Simulation summary

| Crystal | Space group | Method | Result |
|---|---|---|---|
| Hf2AlGe3 | Amm2, No. 38 | r²SCAN | Hf 5d projected DOS at the Fermi level (states/eV per Hf atom) 0.42; Al 3p projected DOS at the Fermi level (states/eV per Al atom) 0.12; Ge 4s projected DOS at the Fermi level (states/eV per Ge atom) 0.014; Ge 4p projected DOS at the Fermi level (states/eV per Ge atom) 0.10 |
| La2Au3GaAl4 | P-4m2, No. 115 | r²SCAN | interband contribution to ε_2 at 0.5 eV 55; interband contribution to ε_2 at 0.75 eV 34; interband contribution to ε_2 at 1 eV 24; interband contribution to ε_2 at 1.25 eV 20; interband contribution to ε_2 at 1.5 eV 21; interband contribution to ε_2 at 2 eV 15 |
| Sr2YNpO6 | P21/c, No. 14 | HSE | calculated direct band gap 3.13 eV |
| PrV2Al20 | Fd-3m, No. 227 | r²SCAN | density of electronic states at ε_F 0.36 per eV per atom |